DD-r²SCANH predicts that Cd3HgZn2Te6 [Pm] has a calculated maximum bandgap in the neighbourhood of the Fermi energy of 1.440 eV and a calculated energy of the lowest unoccupied state relative to the highest occupied state of 1.440 eV.

HSE predicts that AgRuCa2O6 [#146] has a calculated maximum bandgap in the neighbourhood of the Fermi energy of 1.125 eV, a calculated energy of the lowest unoccupied state relative to the highest occupied state of 1.125 eV and a maximum local spin moment of 1.553 μ_B.

HSE06@PBE gives demicheleite-(I) (BiSI) [#62] a calculated maximum bandgap in the neighbourhood of the Fermi energy of 2.495 eV and a calculated energy of the lowest unoccupied state relative to the highest occupied state of 2.495 eV. As measured, it has an optical gap of 1.56 eV (light polarised E parallel to c).

r²SCAN+D3(BJ)-ATM gives a neutral vacant Cd site (next to 3 S and 1 Se) in Cd3SSe2 [#186] (cell size N_atoms = 48) a calculated maximum bandgap in the neighbourhood of the Fermi energy of 1.244 eV and a calculated energy of the lowest unoccupied state relative to the highest occupied state of 0.000 eV.